First-principles data

According to r2SCAN, hexagonal Ca5Al5Bi [P-6m2] has a states at the Fermi level of 0.13 per eV per atom. According to r2SCAN, rhombohedral Sc3ZrFe8 [R3m] has a field gradient Vzz (Zr) of -0.16 ×10²¹ V/m², a field gradient's asymmetry (Zr) of 0.00, a quadrupole coupling size (Zr) of 0.694 MHz and a highest NQR line (Zr) of 0.208 MHz.